DFT results

DFT-r2SCAN gives Mg₂RhGe₂ [C2/m] an unscreened Drude plasma energy of 4.71 eV, a smallest principal Drude plasma energy ħω_p of 3.52 eV, a lowest plasmon frequency of 16.09 eV, a plasmonic quality factor −ε1/ε2 at 633 nm of 0.03, a solar absorptance at zero transmittance of 42 % and a T_lum (film thickness 10 nm) of 30 %.